formula & system & functional & remark & result \\
\hline
superlattice of alternating (110) layers of perovskite SrTiO3 and SrZrO3 & layer thicknesses of 3 and 1 cation planes, stress-free P21 structure & r²SCAN+rVV10 & not checked against measurements & effective coordination number of Ti 5.6; largest displacement of Ti from its ideal site 0.19 Å; mean bond length of Zr 2.062 Å; shortest bond of Zr 2.027 Å; effective coordination number of Zr 6; largest displacement of Zr from its ideal site 0.03 Å \\
titanium-doped HfO2 in the polar Pca2_1 phase, Ti on 6.25% of cation sites & in-plane lattice fixed to the polar phase's (001) plane at +1% biaxial strain, most stable orientation of this phase, one Hf30Ti2O64 special quasirandom structure & r²SCAN+rVV10 & - & effective coordination number of Ti 5.7; mean bond length of Ti 2.007 Å; effective coordination number of Hf 6.7; mean bond length of Hf 2.132 Å; effective coordination number of O 3.4; mean bond length of O 2.122 Å \\